Calculated properties

polar orthorhombic hafnium(IV) oxide (Pca2_1, orthorhombic), defect pair of nitrogen incorporated on the oxygen sublattice and titanium incorporated on the hafnium sublattice (N(O)–Ti(Hf)), charge 0, spin 1/2, on the O site with 3 Hf at a mean 2.10 Å, about C1 symmetry, nucleus: Hf with 6 O at 2.03 to 2.24 Å and 1 N at 2.26 Å, 2.26 Å from the atom with the most spin by r2SCAN on HSE06 geometries (remark: hardly checked against measurements for such a metal; this charge is never the stable one; the electron may be partly the host's own; the isotropic part lacks core polarization) => isotropic hyperfine coupling constant of ¹⁷⁷Hf -18.0 MHz, dipolar ¹⁷⁷Hf hyperfine coupling constant T (A∥ = a_iso + 2T) -0.37 MHz